| Crystal | System | Theory | Remark | Smallest bond length between N of the adsorbate and Ir of the surface [Å] | r(N–H) within the adsorbate [Å] |
|---|---|---|---|---|---|
| NH$_{2}$ on acac-precovered Ir(211) (1.6 acac/nm²) | 1.82 nm² cell, acac: acetylacetonate | rev-vdW-DF2 | the layer has a lower arrangement that the search missed; the search may have missed a lower arrangement of the layer | 2.08 | 1.02 |